DFT results

Ta3Te5Se (Cm)
functional: r2SCAN+D3(BJ)
density: 9.010 g/cm³
mean distance to the nearest neighbour: 2.688 Å
lattice constant a: 14.78 Å
lattice constant b: 3.633 Å
lattice constant c: 9.247 Å
β of the conventional cell: 110.8 °

WCu$_{4}$Al$_{3}$, film, in (110) orientation,, ≈8 Å thick, Al → Ta substitution at the outermost Al sites
functional: BEEF-vdW
work function: 4.4 eV